First-principles data

Compound & Case & Theory & Remark & Energy of the pair of substitutional Cl and a vacancy on Mo sites above the most stable state of Cl there [eV] \\
\hline
Cl diffusion along the coincidence interface of Mo(110) with bcc Ta(110) & CSL-type match of 9:8 surface cells, in-plane rotation 19.5°, Ta strain 1.1% and 1.1% & DFT-r2SCAN & this method missed its lab check; an idealized interface; metastable, as the host can rebuild around the defect; an atom of the conductor has entered the other material & 0.76 \\